r2SCAN+D3(BJ) gives krypton (Fm-3m) (biaxial ε∥ = +3%, (111) plane) a mean atomic volume of 48.5 A^3/atom. PBEsol predicts that Sn3Pb3Cd2S8 (Pmm2) (+1.5% strain applied along the [100] axis) has a mean atomic volume of 23.5 A^3/atom. MACE-MPA-0 (machine-learned potential) predicts that Pd3RuGe2Si2 (P4mm) has a mean atomic volume of 14.8 A^3/atom. r²SCAN gives Ge3Si3C4 (Imm2) a mean atomic volume of 12.9 A^3/atom. PET-OMat-S (machine-learned potential) predicts that Ni2Mn3RuFe2 (R3m) has a mean atomic volume of 11.5 A^3/atom. rev-vdW-DF2 predicts that CdPb2Br6 (P-31m) has a mean atomic volume of 33.6 A^3/atom. mBEEF gives yttrium hexaboride (Pm-3m) a mean atomic volume of 9.8 A^3/atom. r²SCAN gives In3Au3Ni3Ag (P3m1) a mean atomic volume of 17.6 A^3/atom. r²SCAN predicts that Pd2Ba2TeSeO12 (C2) has a mean atomic volume of 14.8 A^3/atom. PBEsol gives In8As3Sb5 (C222) (-2.4% strain applied along the [100] axis) a mean atomic volume of 24.9 A^3/atom. PET-OMat-S+D3(BJ) (machine-learned potential) gives Li4NCl (R-3m) a mean atomic volume of 11.7 A^3/atom. r2SCAN+D3(BJ) predicts that 4H-SnS2 (P63mc) (-2% uniaxial strain along [11-20]) has a mean atomic volume of 22.7 A^3/atom. r²SCAN predicts that GeSiC (Ima2) (at 9 GPa) has a mean atomic volume of 12.7 A^3/atom. r2SCAN+rVV10 predicts that Ge2H12B2N2 (P2_1/c) (remark: doubtful) has a mean atomic volume of 9.4 A^3/atom. r²SCAN gives dizirconium carbide (P-3m1) a mean atomic volume of 17.5 A^3/atom. PBEsol+U predicts that W3ReO12 (Im-3m) has a mean atomic volume of 13.6 A^3/atom. PET-MAD-S 1.6 (machine-learned potential) predicts that Cd2Mg2CsAs3 (Pmmm) has a mean atomic volume of 27.3 A^3/atom. SevenNet-l3i5 (machine-learned potential) gives BaPd2Zn (Pmmn) a mean atomic volume of 24.3 A^3/atom. PBEsol gives VWSiGe3 (C2) a mean atomic volume of 14.4 A^3/atom. PBEsol predicts that Ba3Sr3Zn2CdSn3 (Imm2) has a mean atomic volume of 32.8 A^3/atom. SCAN+rVV10 gives BiZr2As (R-3m) a mean atomic volume of 22.8 A^3/atom. PBEsol gives CoFeV2 (P4/mmm) a mean atomic volume of 11.5 A^3/atom. r²SCAN gives RbSeO2F (P2_1/m) (biaxial ε∥ = +1.6%, (001) plane) a mean atomic volume of 20.6 A^3/atom. r2SCAN+rVV10 predicts that AgCu7 (Fm-3m) has a mean atomic volume of 12.1 A^3/atom.